Simulation summary

DFT-LDA run on Ba2TaRuO6 (space group P4/mmm), P substituting for O (next to 2 Ta), 1 in 24 (remark: doubtful: it includes the strain energy of another functional's geometry) finished: substitution energy E_sub = 8.68 eV
DFT (r2SCAN) run on tetragonal Hf3Ge2 (space group P4/mbm, tetragonal), Ca_Hf (4-fold site), substituted fraction x = 1/18 finished: substitution energy E_sub = 1.62 eV
OFR2 run on MgAg4Al2 (space group R-3m), Sn substituting for Mg, 1 in 4 (remark: doubtful: it includes the strain energy of another functional's geometry) finished: substitution energy E_sub = 1.39 eV
PET-OMAD-S (machine-learned potential) run on orthorhombic CdSr2AsSb (space group Cmc2_1, orthorhombic), Se_Sb, substituted fraction x = 1/6 finished: substitution energy E_sub = -1.21 eV
hybrid DFT (HSE06) run on Sr2Ir4SnSb3 (space group C222), Ge substituting for Sb (5-fold site), 1 in 9 (remark: doubtful: it includes the strain energy of another functional's geometry) finished: substitution energy E_sub = 0.02 eV
PET-OMat-S (machine-learned potential) run on rhombohedral CuPd3Se6 (space group R3, rhombohedral), C_Se (site 1 of 2), substituted fraction x = 1/24 finished: substitution energy E_sub = 3.78 eV
DFT (r2SCAN) run on tetragonal Pd7ZrAs2 (space group I4/mmm, tetragonal), Ta_Zr, substituted fraction x = 1/5 finished: substitution energy E_sub = 1.84 eV
DFT (r2SCAN) run on tetragonal RhCaGe3 (space group I4mm, tetragonal), Zr_Ca, substituted fraction x = 1/5 finished: substitution energy E_sub = 0.94 eV
hybrid DFT (HSE06) run on modified spinel magnesium orthosilicate, Mn_Si, substituted fraction x = 1/8 finished: substitution energy E_sub = 5.20 eV
DFT (r2SCAN) run on Hf2As (space group P31m), Sb substituting for As (site 1 of 2), 1 in 9 finished: substitution energy E_sub = 1.72 eV
DFT-LDA run on trigonal Pt2Sn2S5Se3 (space group P3m1, trigonal), Al_Pt (next to 6 S), substituted fraction x = 1/6 (remark: doubtful: it includes the strain energy of another functional's geometry) finished: substitution energy E_sub = -1.58 eV
DFT (PBEsol) run on A15 niobium-germanium, Li_Nb, substituted fraction x = 1/24 finished: substitution energy E_sub = 0.66 eV